Calculated properties

Formula & Symmetry & Case & Theory & Remark & Result & experimental value \\
\hline
LiZnSb & P4/nmm & (100) biaxial strain, ε = +1.5% & DFT-r2SCAN & - & unit-cell edge length c 6.944 Å; theoretical density 5.019 g cm⁻³; average distance from each atom to its closest neighbor 2.793 Å; smallest first-neighbour distance of antimony 2.741 Å; longest Sb bond length in the first coordination shell 3.100 Å & unstrained LiZnSb (GaGeLi type, P63mc): density 5.222 g/cm³ \\
LaPd2Ge2 & I4/mmm & +1% uniaxial strain along [100] & DFT-r2SCAN & - & unit-cell edge length c 10.08 Å; theoretical density 8.444 g cm⁻³; average distance from each atom to its closest neighbor 2.684 Å; smallest first-neighbour distance of lanthanum 3.331 Å; longest La bond length in the first coordination shell 3.361 Å; average transverse strain -0.291 % & unstrained LaPd2Ge2 (CeAl2Ga2 type, I4/mmm): a = 4.338, c = 10.063 Å \\
Ba2SbNbSe6 & P-3m1 & - & DFT-PBEsol & doubtful & unit-cell edge length c 6.684 Å & - \\
CoPt2Cu2 & R3m & +1.5% uniaxial strain along [11-20] & DFT-PBEsol & - & unit-cell edge length c 31.43 Å; theoretical density 14.71 g cm⁻³; average distance from each atom to its closest neighbor 2.569 Å; smallest first-neighbour distance of platinum 2.591 Å; longest Pt bond length in the first coordination shell 2.705 Å; average transverse strain -0.465 % & - \\
C & R-3m & uniaxial strain ∥ [11-20]: -0.5% & rVV10 & - & unit-cell edge length c 20.62 Å; theoretical density 2.205 g cm⁻³; average distance from each atom to its closest neighbor 1.422 Å; smallest first-neighbour distance of carbon 1.422 Å; longest C bond length in the first coordination shell 1.426 Å; average transverse strain 0.046 % & unstrained C (lonsdaleite (hexagonal diamond), P63/mmc): density 3.51 g/cm³ (calculated density) \\
CdCoO3 & P4/mmm & P4/mbm symmetry prior to optimization & DFT-PBEsol & doubtful & unit-cell edge length c 3.952 Å & - \\
PbZrO3 & P4mm & (100) biaxial strain, ε = +1.5% & DFT-PBE & - & unit-cell edge length c 4.384 Å; theoretical density 7.532 g cm⁻³; average distance from each atom to its closest neighbor 2.147 Å; smallest first-neighbour distance of lead 2.562 Å; longest Pb bond length in the first coordination shell 2.583 Å; strain perpendicular to the (100) plane -0.989 % & unstrained PbZrO3 (Pbam): density 8.3 g/cm³ \\
La3In4Cl & I4/mcm & (100) biaxial strain, ε = -3% & DFT-PBEsol & - & unit-cell edge length c 11.29 Å; theoretical density 7.297 g cm⁻³; average distance from each atom to its closest neighbor 2.897 Å; smallest first-neighbour distance of chlorine 2.823 Å; longest Cl bond length in the first coordination shell 3.332 Å; strain perpendicular to the (100) plane 1.851 % & - \\
YGe2NbO8 & I-4 & uniaxial strain ∥ [100]: +2% & DFT-PBEsol & - & unit-cell edge length c 10.62 Å; theoretical density 5.942 g cm⁻³; average distance from each atom to its closest neighbor 1.846 Å; smallest first-neighbour distance of oxygen 1.777 Å; longest O bond length in the first coordination shell 1.796 Å; average transverse strain -0.641 % & - \\
Fe2CoNi & P4/mmm & +1% biaxial strain in the (100) plane & DFT-PBEsol & - & unit-cell edge length c 5.359 Å; theoretical density 8.675 g cm⁻³; average distance from each atom to its closest neighbor 2.426 Å; smallest first-neighbour distance of cobalt 2.424 Å; longest Co bond length in the first coordination shell 2.904 Å; strain perpendicular to the (100) plane -1.900 % & - \\
Ga3AlP3Sb & P3m1 & -1.5% biaxial strain in the (10-10) plane & DFT-PBEsol & - & unit-cell edge length c 12.91 Å; theoretical density 4.301 g cm⁻³; average distance from each atom to its closest neighbor 2.374 Å; smallest first-neighbour distance of antimony 2.540 Å; longest Sb bond length in the first coordination shell 2.602 Å; strain perpendicular to the (10-10) plane 1.066 % & - \\
WMoO6 & P4cc & -1.5% biaxial strain in the (100) plane & DFT-PBEsol & - & unit-cell edge length c 7.854 Å; theoretical density 5.944 g cm⁻³; average distance from each atom to its closest neighbor 1.812 Å; longest W bond length in the first coordination shell 1.899 Å; strain perpendicular to the (100) plane 0.386 % & - \\
KO3Br & R3m & - & DFT-PBE & doubtful & unit-cell edge length c 8.788 Å & a = 6.015, c = 8.142 Å (KBrO3 type) \\
alpha-AlH3 & - & (0001) biaxial strain, ε = -1.6% & DFT-PBE & - & unit-cell edge length c 11.90 Å; theoretical density 1.485 g cm⁻³; average distance from each atom to its closest neighbor 1.723 Å; smallest first-neighbour distance of aluminum 1.723 Å; longest Al bond length in the first coordination shell 1.723 Å; strain perpendicular to the (0001) plane 0.434 % & unstrained AlH3 (hexagonal, R-3c): c = 11.81 Å; unstrained AlH3 (α, R-3c): density 1.477 g/cm³ \\
Nb2O5 & C2/m & - & DFT-PBE & doubtful & unit-cell edge length c 5.816 Å & - \\
CdZnSn2O6 & R3 & +3% biaxial strain in the (10-10) plane & DFT-PBEsol & - & unit-cell edge length c 14.86 Å; theoretical density 6.718 g cm⁻³; average distance from each atom to its closest neighbor 2.058 Å; smallest first-neighbour distance of tin 2.032 Å; longest Sn bond length in the first coordination shell 2.159 Å; strain perpendicular to the (10-10) plane -2.318 % & - \\
Tl6TeO6 & R-3 & +1.5% uniaxial strain along [1-100] & DFT-PBE & - & unit-cell edge length c 11.16 Å; theoretical density 7.855 g cm⁻³; average distance from each atom to its closest neighbor 2.177 Å; smallest first-neighbour distance of oxygen 1.974 Å; longest O bond length in the first coordination shell 1.978 Å; average transverse strain -0.615 % & - \\
KNiP3O9 & R3 & (11-20) biaxial strain, ε = -0.75% & DFT-PBE & - & unit-cell edge length c 7.032 Å; theoretical density 2.641 g cm⁻³; average distance from each atom to its closest neighbor 1.655 Å; smallest first-neighbour distance of phosphorus 1.500 Å; longest P bond length in the first coordination shell 1.636 Å; strain perpendicular to the (11-20) plane 0.359 % & unstrained KNiP3O9 (R3): a = 10.09, c = 6.975 Å \\
Ti4HfCN4 & R3m & uniaxial strain ∥ [11-20]: +2% & DFT-PBE & - & unit-cell edge length c 37.16 Å; theoretical density 7.070 g cm⁻³; average distance from each atom to its closest neighbor 2.144 Å; smallest first-neighbour distance of hafnium 2.228 Å; longest Hf bond length in the first coordination shell 2.265 Å; average transverse strain -0.453 % & - \\
InGa5AlSb7 & R3m & (10-10) biaxial strain, ε = +2.4% & DFT-PBE & - & unit-cell edge length c 77.98 Å; theoretical density 4.979 g cm⁻³; average distance from each atom to its closest neighbor 2.724 Å; smallest first-neighbour distance of indium 2.817 Å; longest In bond length in the first coordination shell 2.907 Å; strain perpendicular to the (10-10) plane -1.406 % & - \\
AuVO2 & R-3m & uniaxial strain ∥ [0001]: +1.5% & PBE+D3(BJ) & doubtful & unit-cell edge length c 23.67 Å & - \\
Al2GaP2As & P3m1 & (10-10) biaxial strain, ε = -3% & DFT-PBE & - & unit-cell edge length c 9.378 Å; theoretical density 3.457 g cm⁻³; average distance from each atom to its closest neighbor 2.360 Å; smallest first-neighbour distance of gallium 2.343 Å; longest Ga bond length in the first coordination shell 2.434 Å; strain perpendicular to the (10-10) plane 1.962 % & - \\
GaAl2Sb2As & P3m1 & (10-10) biaxial strain, ε = +1% & DFT-PBE & - & unit-cell edge length c 10.59 Å; theoretical density 4.334 g cm⁻³; average distance from each atom to its closest neighbor 2.595 Å; smallest first-neighbour distance of antimony 2.659 Å; longest Sb bond length in the first coordination shell 2.715 Å; strain perpendicular to the (10-10) plane -0.622 % & - \\
HfZr2TiO8 & I-4 & -1% uniaxial strain along [110] & DFT-PBEsol & - & unit-cell edge length c 10.36 Å; theoretical density 6.840 g cm⁻³; average distance from each atom to its closest neighbor 1.974 Å; smallest first-neighbour distance of hafnium 2.036 Å; longest Hf bond length in the first coordination shell 2.052 Å; average transverse strain 0.519 % & - \\